{"formula": "reaction Rh(C2H4)2(acac)* → Rh(C2H4)2* + acac* on Rh(211) precovered with 7.3 CO per nm²", "case": "1.78 nm² cell, acac: acetylacetonate", "xc": "harmonic transition-state theory on RPBE//rev-vdW-DF2", "remark": "the barrier may be far too high, as the path may not begin at the reactant's lowest pose; a lower path may have been missed; may be too fast, as any rise to the separated fragments isn't counted", "log10 of the reactive sticking probability at 300 °C, assuming no blocking by the layer": -33.2}
{"formula": "C on O's site near the interface of amorphous Al2O3 on bixbyite In2O3(001)", "case": "6.2 Å into the bixbyite In2O3 from interface 1", "xc": "HISS", "remark": "one site in one model; shallow levels aren't counted; includes a wider rearrangement of the stack; its depth differs with its charge", "stable charge state with the Fermi level at the valence band maximum of bixbyite In2O3 [e]": 6, "charge state of lowest formation energy with EF at the CBM of In2O3 in the bixbyite structure [e]": 2}
{"formula": "gas-phase reaction Hf(MeCp)2(CH3)2 + SiH3OSiOSiH3 → Hf(Si(CH3)(OSiH3)2)(MeCp)2(CH3)", "case": "second reactant: a molecular model of a twofold Si, which is a silylene; surface modeled: silica", "xc": "ωB97X-D3(BJ)", "product Hf-C distance for the bond that was broken [Å]": 3.88, "Mayer bond order of the broken Hf-C bond in the product": 0.00, "new Hf–Si bond length in the product [Å]": 2.70, "BO_Mayer(Hf–Si) of the new bond in the product": 0.84, "new Si–C bond length in the product [Å]": 1.88, "BO_Mayer(Si–C) of the new bond in the product": 1.17}
{"formula": "Ir(111) covered by a quarter monolayer of fcc-hollow O in a (2×2) structure", "case": "band of the skeletal bend at CH bonded to two C and Ru (mixed with the C-C stretch of CH bonded to two C and Ru; the highest in wavenumber of 3 such; one mode per cell) at the reacting site after the step Ru(EtCp)2 → C14H17Ru* + H* (Ru(EtCp)2 dissociates at a C-H bond of an ethyl's CH3), supercell cross-section 1.0 nm²", "xc": "r2SCAN+rVV10", "remark": "the product may have lower forms", "contribution of the assigned motion to the band [%]": 21}
{"formula": "PH3 on AlN(10-10) where each outermost Al holds one OH and each outermost N holds one H", "case": "not dissociated, surface concentration 1.08E14 cm-2", "xc": "rev-vdW-DF2//r2SCAN+rVV10", "remark": "not checked against measurements; the surface is metastable, as it has a lower form", "E_slab+ads − E_slab − E_ads,free [eV]": -0.26}
{"formula": "isolated (0001)-oriented La2O3 film with 6 cation layers, taken from the hexagonal P-3m1 structure", "case": "indexed on a 3.9 × 3.9 × 6.1 Å cell, 2×2 cell, bare, doped with 2 N for O and 1 O vacancy per 53 Å² cell, dopants in the middle layers", "xc": "one-shot HSE06 on r2SCAN+rVV10 orbitals and geometries", "remark": "not checked against measurements; the k-mesh can miss a band edge", "depth of the valence band maximum below the higher of the two surface vacuum levels [eV]": 4.90, "ionization energy (IE) on the side with the lower vacuum energy [eV]": 4.45, "E_vac − E_CBM at the surface with the higher vacuum level [eV]": 1.64, "EEA on the low-vacuum-level side of the slab [eV]": 1.19, "calculated bandgap energy (counting any surface states) [eV]": 3.26}
{"formula": "Mo(110)-(2×1)-O surface, 0.5 ML O in threefold hollows", "case": "band of the C-H stretch of CH3 bonded to N (the lower in wavenumber of 2 such; one mode per cell) at the reacting site after the step SiMe3(NMe2) → SiMe3* + NMe2*, supercell cross-section 1.1 nm²", "xc": "r2SCAN+rVV10", "remark": "such values missed their lab check in r2SCAN+rVV10; the product may have lower forms", "harmonic frequency [1/cm]": 2809, "fundamental frequency in the Morse oscillator model [1/cm]": 2645, "harmonic wavenumber after deuteration (H → D) [1/cm]": 2041}
{"formula": "amorphous GaZnO_x (Ga/Zn = 1/2)", "case": "O atom (of a hydroxyl; neighbours Ga at 1.88 Å (which has 4 O), Zn at 1.99 Å (4 O); H at 0.989 Å; 0.99 Å from the defect) at interstitial H (charge +1; as a hydroxyl; nearest metals Ga at 2.4 Å, Zn at 2.4 Å, Zn at 2.4 Å, Zn at 2.7 Å and Zn at 2.9 Å), 1 eV broadening, energies calibrated against the measured ZnO peak", "xc": "LAK with a full core hole on r2SCAN geometries", "remark": "not checked against measurements; a learned potential made the glass; includes a lasting rearrangement of the glass", "height of the only peak in the O K-edge absorption cross-section [Mb]": 1.82}
{"formula": "c-boron nitride", "case": "nearest-neighbor Si_B–Si_B pair, lowest-energy configuration for each charge state", "xc": "DD-r2SCAN", "remark": "not checked against measurements", "ΔV_rel (q = +1, EF = EV) [Å^3]": 13.7, "relaxation volume at charge +1, Fermi level at the bottom of the conduction band [Å^3]": 14.3, "lowest (most negative or least positive) strain derivative of the formation energy among defect orientations, (001) biaxial tension, charge state +1, Fermi level at the valence band maximum [meV/%]": -569, "(dE_f/dε_∥)_max over orientations, (001) biaxial strain, tension positive, q = +1, EF = E_VBM [meV/%]": -512, "dE_f/dε for uniaxial stress ∥ [110] (ε > 0 in tension, q = +1, EF = E_VBM, min. over orientations) [meV/%]": -313, "strain coefficient of the formation energy (tension positive) for uniaxial loading along [110] with free lateral relaxation, most positive over orientations, charge +1, Fermi level at EV [meV/%]": -203}
{"formula": "sapphire (aluminium oxide)", "case": "vanadium atom occupying an Al lattice site, charge +1, spin 1/2, about C1 symmetry, nucleus: Al with 6 O at 1.84 to 1.98 Å, 3.55 Å from the atom with the most spin", "xc": "DD-PBE0 on HSE06 geometries", "e²qQ/h of ²⁷Al [MHz]": 2.54, "integrated spin magnetization in the atom's Voronoi volume [electrons]": 0.003}
{"formula": "hexagonal NbSi2 (niobium disilicide)", "sg": "P6222", "case": "Bi diffusion via vacancies, substituting for Si, as a complex with a vacant Si site", "xc": "RPBE on r2SCAN geometries", "remark": "not checked against measurements; activation energies built on it missed their lab check", "activation energy for migration in the [001] direction [eV]": 1.27, "upper bound on the migration barrier for three-dimensional diffusion [eV]": 1.41, "highest saddle-point energy for solute jumps, relative to the most stable solute–vacancy pair [eV]": 0.46}
{"formula": "bare Pt(111)", "case": "ordered monolayer of the phosphonic acid C4H11O3P (R-PO(OH)2 → RPO3H* + ½ H2, R = butyl), 5 molecules per nm², 1 per cell", "xc": "rev-vdW-DF2", "remark": "not checked against measurements; includes a rearrangement of the surface", "reaction energy per molecule relative to the uncoated surface and gas-phase molecules (negative = favorable) [eV]": -1.05, "area-normalized reaction energy with respect to the uncoated substrate and the vapor (negative values favorable) [eV/nm²]": -5.3}
{"formula": "single phosphorus atom on the (111) face of gold", "xc": "transition-state theory on r2SCAN+rVV10", "remark": "this method missed its lab check on barriers", "surface-diffusion hop rate per path, lowest-barrier direction, 25 °C [s⁻¹]": 1e+06, "surface-diffusion hop rate per path, lowest-barrier direction, 100 °C [s⁻¹]": 2.4e+07, "surface-diffusion hop rate per path, lowest-barrier direction, 250 °C [s⁻¹]": 8.5e+08, "surface-diffusion hop rate per path, lowest-barrier direction, 400 °C [s⁻¹]": 6.1e+09}
{"formula": "Ge vacancy near the interface of HfO2/SiO2 on Si0.5Ge0.5(001) pseudomorphically strained to Si", "case": "d = 1.7 Å from interface 1 on the Si0.5Ge0.5 side, upper Si0.5Ge0.5 (001) face contacting SiO2, 4×Si coordination", "xc": "HSE", "remark": "one site in one model; includes a wider rearrangement of the stack; this method missed its lab check", "0/-1 trap level above the Si0.5Ge0.5 valence band edge [eV]": 0.24, "distance below the Si0.5Ge0.5 CBM of the Fermi level at which charge states 0 and -1 have equal formation energy [eV]": 0.50, "(0/-1) charge transition level above the VBM of amorphous SiO2 [eV]": 4.73, "depth of the (0/-1) defect level below the conduction band edge of amorphous SiO2 [eV]": 2.74, "(0/-1) charge transition level above the VBM of amorphous HfO2 [eV]": 3.95, "depth of the (0/-1) defect level below the conduction band edge of amorphous HfO2 [eV]": 1.60}
{"formula": "a-In–Ga–Zn–O with cation ratio In:Ga:Zn = 2:1:2", "case": "In atom (bonded to 5 O; 3.42 Å from the defect) at an O vacancy holding one H (charge +1; as H on metal; the missing O was bonded to 1 Ga and 3 Zn; nearest metals Zn at 2.0 Å, Zn at 2.2 Å, Ga at 2.3 Å, Zn at 2.7 Å and Zn at 3.3 Å)", "xc": "r²SCAN", "remark": "not checked against measurements; a learned potential made the glass; without the cell's charged background, about 0.2 eV higher per unit of positive charge; with the core hole its sign may differ", "initial-state ΔBE(In 1s) vs. the In mean in the defect-free film [eV]": 0.27, "In 1s BE shift (initial state only, same atom, defective minus pristine) [eV]": 0.03}
{"formula": "amorphous In-Ga oxide (In:Ga = 1:5)", "case": "O atom (bonded to 1 In and 2 Ga; 3.06 Å from the defect) at interstitial H (charge -1; as H on metal; nearest metals Ga at 1.5 Å, Ga at 2.7 Å, Ga at 2.9 Å, In at 3.2 Å and Ga at 3.3 Å)", "xc": "LAK on r2SCAN geometries", "remark": "such values missed their lab check; a learned potential made the glass; usually not the lowest form at this charge; includes a lasting rearrangement of the glass", "¹⁷O QCC (C_Q) [MHz]": 3.46}
{"formula": "pristine RuO2(110) surface", "case": "etch step *OH + *OH → *O + H2O(g) (H2O forming from OH and a neighbouring OH; once the site has reacted with 2 HF), 1.18 nm^2 surface supercell", "xc": "rev-vdW-DF2//r2SCAN+rVV10", "remark": "not checked against measurements; its electronic state is in doubt; other bonds change too; r2SCAN+rVV10's magnetism here may be an artefact; the initial surface may have a lower form", "ΔE_rxn including desorption of the products [eV]": 2.80, "reaction energy with products at infinite separation, best site found [eV]": 1.82, "reaction energy with the adsorbed products as the final state [eV]": 0.72}
{"formula": "[Ti(C4H3O5)(OH)3]²⁻ dianion in the aqueous phase", "case": "distorted octahedral, singlet, ligand bound by 1 alcohol O and 2 carboxyl O; ligand, in any protonation state: L-malate", "xc": "B3LYP-D4/C-PCM with no outer waters", "Ti–O (ligand alcohol) bond distance [Å]": 1.914, "length of the shortest bond between Ti and a carboxyl O of the ligand [Å]": 2.161, "d_max(Ti–O_carboxyl) [Å]": 2.169, "shortest Ti–O(hydroxo) bond distance [Å]": 1.881, "longest Ti–O(hydroxo) distance [Å]": 1.895}
{"formula": "Ru(C2H5)Cp(CO)2* → Ru(C2H4)Cp(CO)2* + H* on Ru(10-15) precovered with 4.1 C2H5 per nm²", "case": "cell cross-section 1.69 nm^2", "xc": "r2SCAN+rVV10//rev-vdW-DF2", "remark": "the same calculation in rev-vdW-DF2 missed its lab check on clean surfaces' barriers; any barrier to entering the layer is left out", "Ea,app (from the gas-phase reactant) [eV]": -1.37}
{"formula": "tetragonal strontium titanium oxide", "case": "Co_Ti, charge 0, spin 1/2, about C1 symmetry, nucleus: Ti with 6 O at 1.89 to 2.04 Å, 3.89 Å from the atom with the most spin", "xc": "r2SCAN on HSE06 geometries", "remark": "not checked against measurements; some of the distortion may be the host's own", "CQ(⁴⁷Ti) [MHz]": 6.02}
{"formula": "W", "sg": "Pm-3n", "case": "Cr migration by the interstitial mechanism", "xc": "PBEsol on r2SCAN geometries", "remark": "the same calculation in r2SCAN missed its lab check", "highest transition-state energy, with the substitutional dopant as the zero of energy [eV]": 6.11}
{"formula": "formation of SiH(CH3)2(N(CH3)2) and AlH(CH3)2 by gas-phase ligand metathesis of SiH2(CH3)(N(CH3)2) with Al(CH3)3", "xc": "ωB97M-V//ωB97X-D3(BJ)", "remark": "not checked against measurements", "activation enthalpy ΔH‡ at 298 K for the singlet pathway from isolated reactants [kJ mol⁻¹]": 51.0}
{"formula": "a-SiO2 surface at a coverage of 4.1 OH/nm²", "case": "band of the antisymmetric C-H stretch of CH3 bonded to C (2 modes per cell) at the reacting site after the step O-H* + O-Si(nPr)Cl2* → (O)2Si(nPr)Cl* + HCl (earlier: Si(nPr)Cl3 binds at O-H and loses Cl as HCl), supercell cross-section 1.5 nm²", "xc": "rev-vdW-DF2", "remark": "one small patch, and a learned potential made the glass; the product may have lower forms", "average bond length for the stretching mode [Å]": 1.102}
{"formula": "NaCl-type Al0.75Sc0.25N with 8.33% Zn and 8.33% Hf substitution on the cation sublattice", "case": "0 GPa, Al28Sc12Hf4Zn4N48 quasirandom supercell, single configuration", "xc": "r2SCAN+rVV10", "remark": "not checked against measurements", "unit-cell edge length a [Å]": 4.244}